Computed values

r2SCAN+rVV10 gives C2 O5 Rh1 in R32, no. 155 a formation energy of -1.2 eV/atom. r2SCAN predicts that Os2 Ru2 Sb2 Ti3 in R-3m, no. 166 has a formation energy of -0.5 eV/atom. HSE06+D3 predicts that S24 Sb4 Sc4 Sn7 in C2/m, no. 12 has a formation energy of -0.8 eV/atom. r2SCAN gives Ga2AlB3 in P63/mmc a formation energy of 0.4 eV/atom. r2SCAN predicts that Ba1 La2 Ni2 O12 Pb1 Ru2 in R3, no. 146 has a formation energy of -2.1 eV/atom. r2SCAN+rVV10 gives Al1 F1 Se5 Sn2 in Cmmm, no. 65 a formation energy of -0.7 eV/atom. HSE06 predicts that Cu1 La2 O6 Ti1 in C2/c, no. 15 has a formation energy of -2.9 eV/atom. r2SCAN+rVV10 gives AgTiNbO5 in Cm a formation energy of -2.6 eV/atom. r2SCAN+U predicts that V2SiO5 in Fddd has a formation energy of -2.8 eV/atom. r2SCAN+rVV10 gives Bi2 O6 Zn1 Zr1 in Pc, no. 7 a formation energy of -2.0 eV/atom. r2SCAN gives As1 La2 Sc1 in I4/mmm, no. 139 a formation energy of -0.9 eV/atom. r2SCAN+rVV10 gives Cu1 La4 O1 P4 in R-3m, no. 166 a formation energy of -1.6 eV/atom. r2SCAN predicts that Mg3 Nb1 O5 in P321, no. 150 has a formation energy of -2.9 eV/atom. r2SCAN predicts that N2 Si1 Sr1 in I-42d, no. 122 has a formation energy of -1.3 eV/atom. r2SCAN+rVV10 predicts that Ag1 As1 Se3 in Cmce, no. 64 has a formation energy of -0.1 eV/atom. r2SCAN gives Ba3Y2P4 in P21/m a formation energy of -1.4 eV/atom. r2SCAN+rVV10 gives Br7 Mo1 Tc1 in C2/m, no. 12 a formation energy of -0.7 eV/atom. r2SCAN+rVV10 gives Mg2(SO4)S in P2/c a formation energy of -2.0 eV/atom. r2SCAN gives C1 Mo2 Nb3 in C2/m, no. 12 a formation energy of -0.2 eV/atom. r2SCAN gives CaSeO4 in Cmce a formation energy of -1.8 eV/atom. In the lab, CaSeO4 (phase not stated) shows a formation enthalpy of -1120 kJ/mol. r2SCAN gives Li2YFe3Te6 in P-31m a formation energy of -0.6 eV/atom. r2SCAN gives Hf5B2 in I4/mmm a formation energy of -0.3 eV/atom. r2SCAN+rVV10 predicts that FeBSe3 in C2/m has a formation energy of -0.2 eV/atom. r2SCAN predicts that Al3 C2 Zr5 in P21/m, no. 11 has a formation energy of -0.7 eV/atom.